First-principles data

[PET-OMat-S (machine-learned potential)] Rh₅Co₃ [#123]: elastic stiffness constant C44 = 162.0 GPa, ν_VRH = 0.128, speed of sound (longitudinal, polycrystalline) = 5.014 km s⁻¹, polycrystalline transverse sound velocity = 3.276 km s⁻¹, elastic Debye temperature θ_D = 455.8 K